{"compound": "BaCaFe4O7", "space_group": "Cc, monoclinic", "method": "hybrid DFT (HSE06)", "electronic permittivity": 4.16, "refractive index": 2.04, "birefringence": 0.033, "reflectance below the gap": 0.117, "electronic polarisability [Å³ per formula unit]": 22.3}
{"compound": "SrAg2SiS4", "space_group": "I222, orthorhombic", "method": "hybrid DFT (HSE06)", "electronic permittivity": 5.42, "refractive index": 2.33, "birefringence": 0.192, "reflectance below the gap": 0.159, "electronic polarisability [Å³ per formula unit]": 25.0}
{"compound": "Ca6RuN5", "space_group": "Cmcm, orthorhombic", "method": "hybrid DFT (HSE06)", "electronic permittivity": 5.44, "refractive index": 2.33, "birefringence": 0.146, "reflectance below the gap": 0.160, "electronic polarisability [Å³ per formula unit]": 29.9}
{"compound": "2H delafossite CuGaO2", "method": "DFT (r2SCAN)", "electronic permittivity": 5.47, "ionic permittivity": 4.35, "refractive index": 2.34, "birefringence": 0.308, "reflectance below the gap": 0.161, "electronic polarisability [Å³ per formula unit]": 6.22}
{"compound": "LaSnF7", "space_group": "P21, monoclinic", "method": "hybrid DFT (HSE06)", "electronic permittivity": 2.09, "refractive index": 1.44, "birefringence": 0.009, "reflectance below the gap": 0.033, "electronic polarisability [Å³ per formula unit]": 9.60}
{"compound": "Zr(PO4)F", "space_group": "C2/c, monoclinic", "method": "DFT (r2SCAN)", "electronic permittivity": 2.94, "ionic permittivity": 6.65, "refractive index": 1.71, "birefringence": 0.114, "reflectance below the gap": 0.069, "electronic polarisability [Å³ per formula unit]": 9.09}
{"compound": "C4H8N2O6U", "space_group": "C2/c, monoclinic", "method": "r2SCAN and r2SCAN+rVV10", "electronic permittivity": 3.16, "ionic permittivity": 2.79, "refractive index": 1.78, "birefringence": 0.344, "reflectance below the gap": 0.079, "electronic polarisability [Å³ per formula unit]": 20.4}
{"compound": "Mg3ZnO4", "space_group": "Cmmm", "method": "DFT (r2SCAN)", "electronic permittivity": 3.35, "ionic permittivity": 8.98, "refractive index": 1.83, "birefringence": 0.006, "reflectance below the gap": 0.086, "electronic polarisability [Å³ per formula unit]": 7.89}
{"compound": "GaNbO4", "space_group": "C2/m, monoclinic", "method": "hybrid DFT (HSE06)", "electronic permittivity": 3.97, "refractive index": 1.99, "birefringence": 0.095, "reflectance below the gap": 0.110, "electronic polarisability [Å³ per formula unit]": 8.87}
{"compound": "Sr2Te2S5", "space_group": "P-1", "method": "r2SCAN and r2SCAN+rVV10", "remark": "has imaginary modes", "electronic permittivity": 7.73, "refractive index": 2.78, "birefringence": 1.148, "reflectance below the gap": 0.222, "electronic polarisability [Å³ per formula unit]": 40.7, "highest polar longitudinal frequency [cm-1]": 352}
{"compound": "Sr2GeO4", "space_group": "P21/c", "method": "hybrid DFT (HSE06)", "electronic permittivity": 3.11, "refractive index": 1.76, "birefringence": 0.033, "reflectance below the gap": 0.076, "electronic polarisability [Å³ per formula unit]": 10.3}
{"compound": "MnVO4", "space_group": "Imma, orthorhombic", "method": "hybrid DFT (HSE06)", "electronic permittivity": 5.66, "refractive index": 2.38, "birefringence": 0.583, "reflectance below the gap": 0.167, "electronic polarisability [Å³ per formula unit]": 9.20}
{"compound": "GdMoO4Cl", "space_group": "C2/m, monoclinic", "method": "r2SCAN and HSE06", "electronic permittivity": 3.38, "ionic permittivity": 5.79, "refractive index": 1.84, "birefringence": 0.103, "reflectance below the gap": 0.087, "electronic polarisability [Å³ per formula unit]": 13.2}
{"compound": "Mg3ZrTi2N6", "space_group": "C2/m, monoclinic", "method": "hybrid DFT (HSE06)", "electronic permittivity": 8.07, "refractive index": 2.84, "birefringence": 0.520, "reflectance below the gap": 0.230, "electronic polarisability [Å³ per formula unit]": 20.8}
{"compound": "CoGa2F9", "space_group": "C2/m", "method": "hybrid DFT (HSE06)", "electronic permittivity": 2.20, "refractive index": 1.48, "birefringence": 0.040, "reflectance below the gap": 0.038, "electronic polarisability [Å³ per formula unit]": 11.0}
{"compound": "SrV2O(PO4)2", "space_group": "Pnma, orthorhombic", "method": "hybrid DFT (HSE06)", "electronic permittivity": 3.17, "refractive index": 1.78, "birefringence": 0.050, "reflectance below the gap": 0.079, "electronic polarisability [Å³ per formula unit]": 17.6}
{"compound": "Li4NH", "space_group": "I41/a, tetragonal", "method": "hybrid DFT (HSE06)", "electronic permittivity": 4.38, "refractive index": 2.09, "birefringence": 0.122, "reflectance below the gap": 0.125, "electronic polarisability [Å³ per formula unit]": 7.26}
{"compound": "Na2ZnSi2O6", "space_group": "Fdd2, orthorhombic", "method": "DFT (r2SCAN)", "electronic permittivity": 2.50, "ionic permittivity": 3.36, "refractive index": 1.58, "birefringence": 0.008, "reflectance below the gap": 0.051, "electronic polarisability [Å³ per formula unit]": 11.2}
{"compound": "Cd2TeS", "space_group": "P3m1, trigonal", "method": "hybrid DFT (HSE06)", "electronic permittivity": 6.16, "refractive index": 2.48, "birefringence": 0.016, "reflectance below the gap": 0.181, "electronic polarisability [Å³ per formula unit]": 17.9}
{"compound": "Cu6TaVTe8", "space_group": "P-4m2, tetragonal", "method": "r2SCAN and r2SCAN+rVV10", "electronic permittivity": 9.77, "ionic permittivity": 0.52, "refractive index": 3.13, "birefringence": 0.000, "reflectance below the gap": 0.265, "electronic polarisability [Å³ per formula unit]": 72.0}
{"compound": "Bi3B5O12", "space_group": "Pnma", "method": "hybrid DFT (HSE06)", "electronic permittivity": 3.68, "refractive index": 1.92, "birefringence": 0.109, "reflectance below the gap": 0.099, "electronic polarisability [Å³ per formula unit]": 26.2}
{"compound": "PbCo3(P2O7)2", "space_group": "P21/c", "method": "r2SCAN+U and HSE06", "electronic permittivity": 3.15, "ionic permittivity": 9.26, "refractive index": 1.77, "birefringence": 0.037, "reflectance below the gap": 0.078, "electronic polarisability [Å³ per formula unit]": 25.7}
{"compound": "CaNb3O8", "space_group": "Cm, monoclinic", "method": "PBEsol+U", "electronic permittivity": 5.06, "ionic permittivity": 40.5, "refractive index": 2.25, "birefringence": 0.149, "reflectance below the gap": 0.148, "electronic polarisability [Å³ per formula unit]": 23.6}
{"compound": "Ag2BO2F", "space_group": "Cmcm", "method": "DFT (r2SCAN)", "remark": "has imaginary modes", "electronic permittivity": 3.42, "ionic permittivity": 4.04, "refractive index": 1.85, "birefringence": 0.063, "reflectance below the gap": 0.089, "electronic polarisability [Å³ per formula unit]": 9.57}